TaMoCN (space group P-3m1), neutral Ta-on-Mo antisite, 32-atom cell by r2SCAN+rVV10 → density of states N(E) averaged over approximately E_F ± 0.4 eV 0.283 states/eV per atom
triclinic CrRh2Se4 (space group P-1), point defect V_Rh×, periodic cell with 28 atoms by PBEsol+DMFT → largest screened d-shell local moment in the paramagnetic phase 3.486 μB, instantaneous d-shell moment (maximum over sites) 3.689 μB